hydroxylated α-Al2O3(0001), with 15.3 bridging OH per nm², band of the C-C stretch of CH3 bonded to C (mixed with the C-C stretch of CH2 bonded to C and Si; one mode per cell) at the reacting site after the step O-H* + Si(nPr)Cl3 → O-Si(nPr)Cl2* + HCl, 1.4 nm² cell | rev-vdW-DF2 (remark: such values missed their lab check in r2SCAN+rVV10; the product may have lower forms) | harmonic vibrational frequency 1024 cm⁻¹
amorphous In-Zn oxide (In:Zn = 1:2), O atom (bonded to 2 In and 2 Zn; 2.77 Å from the defect) at an O vacancy with two H 4.3 Å away (charge 0; as two H on metals; the missing O was bonded to 4 In; the metals nearest to the vacant site are In at 2.2 Å, In at 2.7 Å, In at 2.7 Å, In at 2.9 Å and Zn at 3.0 Å) | r2SCAN (remark: such values missed their lab check; a learned potential made the glass; includes a lasting rearrangement of the glass) | C_Q (e²qQ/h) of ¹⁷O 2.33 MHz | electric-field-gradient (EFG) asymmetry η 0.46
amorphous In-Ga-Zn oxide (In:Ga:Zn = 1:1:4), O atom (bonded to 2 In and 1 Ga at 1.88 to 2.24 Å), defect-free, quenched sample 5 | HSE06 on r2SCAN geometries (remark: such values missed their lab check; a learned potential made the glass; the sign means little, as η is near 1) | C_Q (e²qQ/h) of ¹⁷O -4.06 MHz
hexagonal gallium nitride, complex of a Ca-on-Ga substitution and a Ca-on-Ga substitution, charge -1, spin 1/2, about Cs symmetry, nucleus: Ga with 4 N at 1.93 to 1.95 Å, 4.66 Å from the atom with the most spin, mean of 2 alike | DD-PBE0 on HSE06 geometries | CQ(⁶⁹Ga) -3.99 MHz | Voronoi spin population of the atom 0.003 electrons
reaction 2 Ni(iPr-dad)2(g) + 3 AlI3(g) → Ni2Al3(s) + 8 CH3CCH(g) + 8 HCN(g) + 15/2 H2(g) + 9 HI(g), iPr-dad: 1,4-diisopropyl-1,4-diazabutadiene | ωB97M(2) with measured sublimation enthalpies and rev-vdW-DF2's formation energy of the solid (remark: the same calculation in ωB97M-V missed its lab check) | enthalpy of reaction at 298 K 32.68 eV
hydroxylated wurtzite ZnO(101̄0) with 3.0 terminal OH, 3.0 bridging OH and 3.0 H₂O per nm², with MoF₆ adsorbed, coverage 0.75 per nm², intact | r2SCAN+rVV10 (remark: at best metastable, as a reacted form is lower in r2SCAN+rVV10; a bond of the surface opens) | total Bader charge summed over the adsorbate atoms, net of nuclear charge -0.76 e | vacuum energy level shift on adsorption 1.25 eV
bare SnO₂(110) in the rutile structure, ordered monolayer of the amine C8H19N (R-NH2 → RNH2*, R = octyl), 4.66 molecules per nm², 2 per cell | rev-vdW-DF2 (remark: this kind of calculation missed its lab check; sensitive to the slab's thickness; not every molecule is bonded to the surface) | adlayer thickness from the outermost atom of the uncoated surface to that of the adsorbates, disregarding hydrogen 9.9 angstrom
I transfer from adsorbed SiCl₃I to the Si/Ti-terminated C54-TiSi₂(131) surface (unit cell with a < b < c) to give SiCl₃* and I* | r2SCAN+rVV10//rev-vdW-DF2 (remark: the same calculation in rev-vdW-DF2 missed its lab check; it probably has a faster way to split) | saddle-point energy with respect to the gaseous reactant -2.03 eV
Ge(110) with H termination away from the reaction site, reaction AlCl3(g) → AlCl2* + Cl* (dissociative adsorption) at two bonded surface atoms (bare Ge and bare Ge), 1.36 nm² cell | HSE06-D3(BJ)//r2SCAN+rVV10 (remark: r2SCAN+rVV10 missed its lab check on barriers) | forward reaction barrier from the adsorbed state 0.21 eV | saddle-point energy relative to the separated reactants -1.58 eV | reverse barrier 0.01 eV
thermal atomic layer deposition of Rh on Rh(111) from Rh(CH₂CHCH₂)(CO)₂ and H₂O, with Rh(CH₂CHCH₂)(CO)₂ dosed first, doses: 10 Pa for 2 s then 100 Pa for 10 s, with 5 s purges | a mean-field microkinetic model on optB88-vdW//rev-vdW-DF2 (worse than guessing on published processes) (remark: this model missed its lab check; the model has no sink for the precursor's carbon, so any that stays limits growth; unlimited, CVD-like growth from an endless supply of gas, with solid C favoured) | net Rh gain per ALD cycle at a substrate temperature of 200 °C 0.20 atoms/nm²
fluorinated β-Ga2O3(010), with 2.9 terminal F and 8.7 bridging F per nm², surface Ga atom (bonded to 2 O and 2 F, and to 2 Cl of the adsorbate; 0.9 Å below the adsorbate-free surface's top heavy atom) beside reacted HfCl4 (split into Cl3Hf (on F and Ga) and Cl (on Ga)), coverage 0.73 per nm² | PBEsol ΔSCF on r2SCAN+rVV10 geometries (remark: its lab check passed, but had no case like this; the surface is metastable, as it has a lower form; other products may be lower) | Ga 2p3/2 binding energy shift relative to the substrate peak 0.70 eV
gas-phase insertion SiH(N(CH3)2)3 + SiCl2 → CH3N(CH3)Si(N(CH3)2)(SiHCl2)N(CH3)CH3 | ωB97M-V//ωB97X-D3(BJ) (remark: this method missed its lab check on activation energies) | enthalpy barrier at 298 K with respect to the free reactants on the singlet potential energy surface 36.0 kJ/mol